First-principles data

rutile GeO2 [#136], Ga replacing Ge (Ga_Ge), charge 0, spin 1/2, about Cs symmetry, nucleus: O with 2 Ge at 1.84 to 1.86 Å and 1 Ga at 1.95 Å, 2.75 Å from the atom with the most spin, mean of 2 alike by PBEsol on HSE06 geometries -> ¹⁷O hyperfine coupling (A_xx + A_yy + A_zz)/3 -1.24 MHz, anisotropic ¹⁷O hyperfine coupling constant b (A∥ = a + 2b) -4.95 MHz, C_Q(¹⁷O) 6.73 MHz, Voronoi atomic spin population ρ 0.029 electrons
amorphous gallium zinc oxide with an atomic Ga:Zn ratio of 1:5, O atom (bonded to 4 Zn; 3.11 Å from the defect) at an O vacancy (charge +2; the missing O was bonded to 4 Zn; nearest metals Zn at 2.0 Å, Zn at 2.2 Å, Zn at 2.6 Å, Zn at 2.9 Å and Zn at 3.3 Å) by r²SCAN (remark: such values missed their lab check; a learned potential made the glass) -> ¹⁷O quadrupole coupling constant (C_Q) -2.40 MHz, η (EFG) 0.49
gaseous Ti(C4H10Se)2Cl4 (C4H10Se has SMILES CC[Se]CC), from the P21/c crystal, 4 f.u. per primitive cell by rev-vdW-DF2 -> lowest harmonic vibrational wavenumber 12 1/cm
B1 MgO, O interstitial (O_i), q = -2, point group T_d by PBEsol at r2SCAN's lattice -> average O–Mg bond length over 4 bonds to the defect O 1.836 Å
O vacancy decorated with 2 H atoms in the interfacial region of SiO2 on the polar faces of GaN, a-SiO2/GaN(0001) Ga-face, interface 1, 0.7 Å into the a-SiO2 by HSE (remark: one site in one model; the passivant doesn't stay bonded at the defect; this method missed its lab check) -> isotropic hyperfine coupling constant A_iso of the 69Ga nucleus with the most spin density, charge state +3 2995.1 MHz
layer of (001)-oriented m-HfO2 with an amorphous SiO2 underlayer, O atom (bonded to 4 Hf at 2.14 to 2.31 Å; 2.3 Å from the defect's centre; 5.2 Å into the monoclinic HfO2 from the interface) at an O vacancy (charge +1; spin moment 1 μB; 5.9 Å into the monoclinic HfO2 from the interface) in a stack by r2SCAN ΔSCF on HSE06 geometries (remark: atoms' shifts narrowly missed their lab check; one small model of the interface; the mean of any spin-split line) -> O 1s XPS peak shift on the binding-energy scale, measured from the mean position inside the defect-free monoclinic-phase HfO2 0.71 eV
reaction [NbO(H3SiO4)(OH)2(H2O)2] + H4SiO4 ⇌ [NbO(H3SiO4)2(OH)(H2O)2] + H2O in aqueous solution, ligand, in any protonation state: silicate by ωB97M-V/SMD//B3LYP-D4 with 12 explicit outer waters (remark: not checked against measurements, and ωB97M-V/SMD's mean absolute error on binding constants is 2.5 log units) -> log K_eq at 25 °C 3.4, standard Gibbs free energy of reaction at 25 °C -19.4 kJ mol⁻¹
gaseous GeMe3(SiCl3), name: trimethyl(trichlorosilyl)germane by G0W0@ωB97X-D3(BJ)//ωB97X-D3(BJ) -> IE of occupied level 1, numbered from the top with degenerate levels merged 9.9 eV, IE of occupied level 2, numbered from the top with degenerate levels merged 11.0 eV, IE of occupied level 3, numbered from the top with degenerate levels merged 11.6 eV, IE of occupied level 4, numbered from the top with degenerate levels merged 12.0 eV, IE of occupied level 5, numbered from the top with degenerate levels merged 12.6 eV, IE of occupied level 6, numbered from the top with degenerate levels merged 13.3 eV
zeta-Nb2O5, Rh replacing Nb (Rh_Nb) by HSE (remark: this charge state isn't settled) -> nearest-neighbor Rh-O distance (charge state -1) 1.86 Å, Rh displacement from the ideal lattice site, charge state -1 0.20 Å, nearest-neighbor Rh-O distance (charge state -2) 1.97 Å, Rh displacement from the ideal lattice site, charge state -2 0.23 Å
Ge(001)-(2×1):H, reaction Si3H8(g) + H* → SiH3* + Si2H6(g) (exchange with a surface group; the two bonds swap partners) at a surface Sn atom next to Ge, 2.56 nm² surface cell by rev-vdW-DF2//r2SCAN+rVV10 (remark: not checked against measurements) -> E_ads before reaction (negative = bound) -0.40 eV, E_rxn (separated products vs. separated reactants) -0.43 eV, reaction energy ΔE, separated reactants → adsorbed products (before desorption) -0.70 eV, desorption energy of the gaseous product 0.27 eV
VN [P-6m2], Os on V's site, rich limits set by the pure elements or spontaneous vacancies, ignoring other compounds by r²SCAN (remark: not checked against measurements) -> heat of solution of bulk osmium at the V-rich limit 3.91 eV, heat of solution of bulk osmium at the N-rich limit 1.20 eV
monoclinic HfO2 [P21/c], interstitial As, charge +3, no free-carrier scattering, 1e20 defects/cm³, averaged over directions by HSE06 (partly with r2SCAN force constants) + T-matrix and Boltzmann transport (remark: the same calculation in r2SCAN missed its lab check on dopants that give free carriers; the defect's scattering is probably a little low; the host's anharmonic force constants fit less well than usual) -> lattice thermal conductivity at 300 K with defect scattering from force-constant changes only (defect mass neglected) 9.55 W m-1 K-1
gaseous MgCp2(NH3), name: amminebis(cyclopentadienyl)magnesium by binary-encounter-Bethe (BEB) theory on G0W0 levels//ωB97X-D3(BJ) (remark: not checked against measurements) -> incident electron energy at maximum ionization cross section 68 eV
the reaction [CH3][N]1[SiH]2[N]([CH3])[C]12[CH3]* → [CH3][N]1[Si]2[N]([CH3])[C]12[CH3]* + H* on Ni/Si-terminated NiSi(010) (axes b < a < c) by r2SCAN+rVV10//rev-vdW-DF2 (remark: the same calculation in rev-vdW-DF2 missed its lab check; a pose with a barely broken bond is lower; it probably has a faster way to split) -> activation barrier relative to the adsorbed reactant 0.67 eV
hydroxylated anatase TiO2(001), with 4.7 terminal OH per nm², Ti atom (in C2H8NOTi; bonded to O and N, and to 2 O of the surface) of the adsorbed product of the step (O)2Ti(NMe2)2* + H2O → (O)2Ti(NMe2)(OH)* + HNMe2 (earlier: Ti(NMe2)4 binds at O-H and loses NMe2 as HNMe2, then the grafted group loses NMe2 as HNMe2 to another O-H), coverage 0.78 per nm² by r2SCAN ΔSCF on r2SCAN+rVV10 geometries (remark: not checked against measurements; the real surface's full reconstruction is left out; one NMe2 had taken a further hydrogen beforehand, which the equation doesn't show; the product may have lower forms; less sure for a transition metal in a compound) -> initial-state part of the Ti 2p3/2 shift (relative to Ti bonded to 4 N in gaseous Ti(NMe2)4) 3.14 eV
bare GaP(110) surface, etch step (*P)2(*PH)GaCl → the surface without it + GaCl(g) (GaCl leaving; once the site has reacted with 1 HCl), 1.25 nm² surface cell by r2SCAN+rVV10 (remark: a structure isn't fully relaxed; it's only for a move to another site; its electronic state is in doubt; the saddle may be that of another motion) -> Bader charge of the reacting Ga atom in the activated complex 0.86 e
substitutionally Sb-doped Zn2SnO4 (P4122) (6.25% of Zn sites, 1.5×10²¹ cm⁻³), neutral dopant in a periodic supercell, site coordinated by 4 O, undoped r2SCAN lattice parameters, site symmetry 2, without SOC by r²SCAN (remark: not checked against measurements) -> change in energy on doping of the lowest level arising from the conduction band edge splitting -1.443 eV, spectral weight of the lowest CBM-derived level 40 %, doping-induced energy shift of the second level from the bottom of the split CB edge manifold 0.581 eV, spectral weight of the second-lowest level of the split conduction band edge 57 %
antipolar orthorhombic (Pbca) HfO2 with Sr on 3.12% of the cation sites, compensating vacancies on 1.56% of the O sites and uncompensated vacancies on 1.56% of the O sites, stress-free, one quasi-random Hf31SrO62 cell by GGA-PBEsol (remark: not checked against measurements) -> ΔE vs. Pca2_1 -15.6 meV per formula unit
Si(110), with one H on each top Si atom, then modified (added H: 3.2 per nm²), recoil ejection of H from the surface, kick along the outward normal to the H atom, which has 1 H-Si bond to the surface and is outermost, 1.25 nm² cell at 0 K by r2SCAN molecular dynamics (remark: this method missed its lab check on differences between elements' cohesive energies) -> threshold recoil energy 4.21 eV, ratio of the recoil energy threshold to the removal energy with atoms held fixed 1.10
perovskite SrZrO3 with 1 Y for Zr and 1 Nb for Zr in 8 formula units, lowest arrangement found, stress-free, space group P-1, pseudocubic axes a ≤ b ≤ c, single domain at 0 K and fixed strain by GGA-PBEsol (remark: the same calculation in r2SCAN+rVV10 missed its lab check) -> ⟨ε_s⟩ 56.9, static relative permittivity along the a axis 70.5, ε_b(0) 65.0, static dielectric constant along c 35.3
intermediate in the aqueous oxidation of the Si-H bond of Si(OH)-H on an edge of a ten-atom cage cut from silicon and capped with H, as on a (100) face (a cluster model of silicon) by H2O2 with HF, 3 further explicit waters, etchant at 1 mol/L, its parts already together, multistep oxidation; at this point: adduct by B3LYP-D4/C-PCM -> Si–H_LG distance (LG: leaving group) 1.489 Å
H_i near the amorphous-Al2O3/β-Ga2O3(-201) heterointerface, 0.2 Å into the β-Ga2O3 from interface 1, bonded to 1 O at charge +1, bonded to 3 Al at charge -1 by HSE (remark: one site in one model; one charge is only metastable; this method missed its lab check) -> E_t − E_v (+1/-1), a-Al2O3 3.65 eV, trap depth below the conduction band of amorphous Al2O3, +1/-1 transition 1.78 eV
amorphous HfO2 between Ti3AlC(001) electrodes, La on Hf's site (2.7 Å into the amorphous HfO2 from the electrode's outer plane; nearest its centre are La at 0.0 Å, O at 2.3 Å and O at 2.3 Å) in a stack by PBEsol on r2SCAN geometries (remark: atoms' shifts narrowly missed their lab check; one small model of the interface; the stack's own moments are left out) -> O 1s ΔBE due to the defect (initial state, single atom, r = 3.4 Å from the defect centre) -0.02 eV, Hf 4f ΔBE due to the defect (initial state, single atom, r = 3.4 Å from the defect centre) -0.06 eV, Ti 2p ΔBE due to the defect (initial state, single atom, r = 3.5 Å from the defect centre) -0.11 eV, Hf 4f ΔBE due to the defect (initial state, single atom, r = 3.5 Å from the defect centre) -0.07 eV, initial-state Hf 4f BE shift due to the defect for the atom with the 3rd highest of 3 distinct values 3.6 Å from its center -0.21 eV, initial-state Hf 4f core-level shift (CLS) in binding energy due to the defect for a single atom at 3.6 Å from its centre (2nd highest in value of 3 inequivalent sites there) -0.11 eV
SiH3–Cl bond-breaking step SiH3Cl* → SiH3* + Cl* on Si-terminated NbSi2(10-12) with 7.8 CH3 nm⁻² preadsorbed, surface cell area 1.53 nm² by optB88-vdW//rev-vdW-DF2 (remark: not checked against measurements; the surface itself rearranges; the layer rearranges into a higher form than its reference, and a lower one may exist; may include a further rebuilding of the surface) -> reaction energy with each species adsorbed separately -0.56 eV
a-SiC:H with 42 at.% H (modeled as Si40C44H60), one HCl molecule, at one cell's bottleneck, in a ring of 9 Si and 9 C atoms, centred 1.63 Å from the nearest atom of the undisturbed glass, closest contact H to H 1.46 Å, at the transition state by r2SCAN+rVV10 (remark: the glass is a bond-switching model; for the intact gas, which may also react with the glass) -> harmonic wavenumber ν̃ of the highest-frequency guest mode in a rigid glass matrix 2360 1/cm, harmonic vibrational frequency of the guest's 2nd highest mode with the glass atoms frozen 740 1/cm, 3rd highest harmonic frequency from the guest-only partial Hessian 520 1/cm, 4th highest guest harmonic frequency in the frozen-host approximation 270 1/cm, 5th highest guest harmonic frequency in the frozen-host approximation 180 1/cm
low-cristobalite SiO2(101) carrying 4.9 single silanol (≡Si–OH) sites per nm², etch step (*O)3SiF + HF(g) → (*O)2SiF2 + *OH (HF breaking the Si-O back bond; biaxially strained by +4%), 1.76 nm² surface cell by r2SCAN+rVV10 -> zero-point contribution to the activation barrier measured from the adsorbed reactant -0.08 eV, ΔE_ZPE of the transition state vs. separated reactants 0.01 eV, ΔZPE_ads (before reaction) 0.08 eV, ΔZPE of reaction, from isolated reactants to product 0.10 eV
clean GaN(0001) with N adatoms, strained by −1.5% in its plane, reaction 2 N (adatoms) → N2(g) (desorption of a group V dimer) at two adatoms in neighbouring hollows (bare N and bare N), not counting the cost of moving one adatom there from the 2×2 pattern, 1.02 nm² cell by r2SCAN+rVV10 (remark: not checked against measurements) -> energy of reaction to the separated products 0.06 eV
w-AlN, complex formed by Ca replacing Al and Ge replacing Al (Ca_Al–Ge_Al), charge 0, atom: N with 1 Ge at 1.81 Å, 2 Al at 1.85 to 1.87 Å and 1 Ca at 2.22 Å, 1.8 Å from the defect by HSE06 ΔSCF on r2SCAN geometries (remark: such values missed their lab check) -> N 1s core-level shift (CLS) referenced to the ideal bulk crystal -0.10 eV
hydroxylated α-Al2O3(0001) with 15.3 bridging OH per nm², reaction O-H* + Al(acac)3 → O-Al(acac)2* + Hacac (first ligand exchange), 1.37 nm² supercell by transition-state theory on HSE06-D3(BJ)//r2SCAN+rVV10 (remark: r2SCAN+rVV10 missed its lab check on barriers; a higher saddle may lie on the way; crowded by its periodic images; other bonds change too; the products lie above the transition state) -> log10(k/s⁻¹) from the adsorbed state at 100 °C -0.1, log10(k/s⁻¹) from the adsorbed state at 200 °C 2.6, log10(k/s⁻¹) from the adsorbed state at 300 °C 4.4, log10(k/s⁻¹) from the adsorbed state at 400 °C 5.7
CHCHCH* + O* → CHCHC* + OH* on Rh(100) by harmonic transition-state theory on rev-vdW-DF2 (remark: this method missed its lab check on barriers) -> log10 of the forward reaction rate per site in s⁻¹ at unit coverages and 200 °C 5.1, log10 of the forward reaction rate per site in s⁻¹ at unit coverages and 300 °C 6.4, log10 of the forward reaction rate per site in s⁻¹ at unit coverages and 400 °C 7.3, common logarithm of the rate constant of the back reaction in s⁻¹ per site, at 300 °C and unit coverages 8.5
sinoite (Si2ON2), Sr replacing Si (Sr_Si) by DD-RSH-CAM (remark: a further charge may be stable) -> lowest thermodynamically stable charge state -2 e
TiB2 [#191], Be dissolved, rich limits from the elemental reference phases or the onset of spontaneous vacancy formation, neglecting secondary compound phases by r²SCAN (remark: not checked against measurements; may not be converged with the cell's size; this route is in doubt) -> activation energy for interstitial diffusion at equilibrium under Ti-rich conditions, referenced to the most stable site 7.09 eV, activation energy for interstitial diffusion at equilibrium under B-rich conditions, referenced to the most stable site 5.68 eV